Q: What does PBEsol give for B19 Mg0.5Cd0.5?
A: The shear sound speed (polycrystalline) is 1.996 km/s and the elastic Debye temperature θ_D is 242.9 K.

Task: estimate the PBEsol result for Y2PbSi (space group Amm2).
Answer: shear sound speed (polycrystalline) 2.558 km/s and elastic Debye temperature θ_D 291.2 K

Q: What does r2SCAN give for U2AsN2 (space group P-3m1, no. 164)?
A: The shear sound speed (polycrystalline) is 2.694 km/s and the elastic Debye temperature θ_D is 343.7 K.

Task: estimate the PBEsol result for LaCoSiP (space group P4/nmm).
Answer: shear sound speed (polycrystalline) 2.981 km/s and elastic Debye temperature θ_D 375.8 K

Q: What does MACE-MPA-0 (machine-learned potential) give for LiCu2TaSeS3 (space group C2, no. 5)?
A: The shear sound speed (polycrystalline) is 1.787 km/s and the elastic Debye temperature θ_D is 204.0 K.

Q: What does PBEsol give for BaCr2O5 (space group Pmmn, no. 59)?
A: The shear sound speed (polycrystalline) is 2.761 km/s and the elastic Debye temperature θ_D is 381.9 K.

Q: What does PBEsol give for Sr3Fe2O4I2 (space group I4/mmm, no. 139)?
A: The shear sound speed (polycrystalline) is 2.038 km/s and the elastic Debye temperature θ_D is 250.8 K.

Task: estimate the PBEsol result for CsRb3P2Br10 (space group Pmm2).
Answer: shear sound speed (polycrystalline) 1.306 km/s and elastic Debye temperature θ_D 131.9 K